Simulation summary

W3Mo3Co7 (R3m), +2% uniaxial strain along [0001] by GGA-PBEsol -> average lateral strain -0.459 %
BiPrTe2Cl2 (P4mm), +1% uniaxial strain along [110] by PBE+D3(BJ) (remark: doubtful: the cells may be in different spin or electronic states, so their differences needn't come from the stated change) -> average lateral strain -0.112 %
LaLuAl2O6 (R32), -1% uniaxial strain along [0001] by GGA-PBEsol -> average lateral strain 0.188 %
MoCrN2 (P-3m1), +0.75% uniaxial strain along [1-100] by GGA-PBEsol -> average lateral strain -0.174 %
tetragonal copper(I) tetraiodomercurate(II), -2.4% uniaxial strain along [110] by GGA-PBE -> average lateral strain 0.643 %
In2PAs (P-4m2), +2% uniaxial strain along [001] by GGA-PBEsol -> average lateral strain -0.660 %
MoGeC2 (P3m1), +1.5% uniaxial strain along [0001] by GGA-PBEsol -> average lateral strain -0.429 %
BST50 (P4/mmm), -0.75% uniaxial strain along [001] by GGA-PBE -> average lateral strain 0.191 %
RuBiO3 (R3c), +0.75% uniaxial strain along [0001] by GGA-PBE -> average lateral strain -0.162 %
Ba2LaFe3O9 (P-3m1), -2% uniaxial strain along [11-20] by LDA -> average lateral strain 0.526 %
Al2NiTa (I-4m2), +1% uniaxial strain along [110] by LDA (remark: doubtful) -> average lateral strain -0.263 %
w-boron nitride (P63mc), +2.4% uniaxial strain along [1-100] by GGA-PBE -> average lateral strain -0.209 %
In2Ga2P3As (R3m), +1.5% uniaxial strain along [0001] by r²SCAN -> average lateral strain -0.319 %
Ga3V3N8 (P-6), +3% uniaxial strain along [0001] by GGA-PBEsol -> average lateral strain -0.950 %
Sc2InGaO6 (P-3m1), +1.5% uniaxial strain along [11-20] by GGA-PBE -> average lateral strain -0.645 %
CuAu-I AlGaAs2, +1% uniaxial strain along [001] by LDA -> average lateral strain -0.320 %
Mo4WZrN6 (P3m1), +3% uniaxial strain along [1-100] by r²SCAN -> average lateral strain -0.698 %
Cd6Se5Te (R3), -2% uniaxial strain along [0001] by LDA -> average lateral strain 0.654 %
MgSi2 (R-3m), -0.8% uniaxial strain along [0001] by GGA-PBEsol -> average lateral strain 0.137 %
RuZrSr2O6 (P4/mmm), -1.5% uniaxial strain along [001] by GGA-PBEsol -> average lateral strain 0.377 %
wurtzite SiGe (P63mc), +1% uniaxial strain along [1-100] by GGA-PBE -> average lateral strain -0.163 %
Sn4S7Se (P3m1), +3% uniaxial strain along [0001] by PBE+D3(BJ) -> average lateral strain -0.199 %
ReMoS2Te2 (P3m1), -1.6% uniaxial strain along [0001] by PBE+D3(BJ) -> average lateral strain 0.236 %
Mo2S3Se (P3m1), +2.4% uniaxial strain along [1-100] by PBE+D3(BJ) -> average lateral strain -0.424 %
Cd2CaP2 (P-3m1), +1.6% uniaxial strain along [11-20] by GGA-PBEsol -> average lateral strain -0.411 %
Zr3Hf2C5 (R-3m), -1.5% uniaxial strain along [1-100] by GGA-PBEsol -> average lateral strain 0.328 %
YFe3 (R-3m), +1.5% uniaxial strain along [0001] by r²SCAN -> average lateral strain -0.374 %
strontium stannate (R-3), -1% uniaxial strain along [0001] by GGA-PBEsol -> average lateral strain 0.222 %
Pt2Si3 (P63/mmc), +1% uniaxial strain along [1-100] by GGA-PBE -> average lateral strain -0.416 %
Ti2Hf2C3N (R3m), -0.8% uniaxial strain along [1-100] by GGA-PBE -> average lateral strain 0.163 %
MoWC (I-4m2), -0.8% uniaxial strain along [110] by GGA-PBEsol -> average lateral strain 0.229 %
RuWTa2 (P4/mmm), -3% uniaxial strain along [110] by GGA-PBEsol -> average lateral strain 1.072 %